Simulation summary

Q: What does MS1 give for GaO2SSb (P4mm)?
A: The mean electron mass is 0.33 electron masses.

Task: estimate the r2SCAN+D3(BJ) result for InGaAlTe3 (Cm) (+2.4% biaxial strain in the (001) plane, other dimensions held).
Answer: mean electron mass 0.26 electron masses

Q: What does MS1 give for Rb3TaTe4 (I-43m)?
A: The mean electron mass is 0.86 electron masses.

Q: What does TASK give for C5H8NO3PS (P21/c) (at 3 gigapascals) (remark: doubtful)?
A: The mean electron mass is 7.13 electron masses.